First-principles data

Calculations on the gas-phase reaction Sn(CF3)Cl3 → Sn(CF3)Cl2 + Cl with a collision-limit estimate on ωB97M(2)//PBE0-D3(BJ) (remark: not checked against measurements) yield a log10 of an upper bound on the high-pressure rate constant in s⁻¹ (200 °C) of -22.0, a log10 of an upper bound on the high-pressure rate constant in s⁻¹ (300 °C) of -15.1 and a log10 of an upper bound on the high-pressure rate constant in s⁻¹ (400 °C) of -10.2.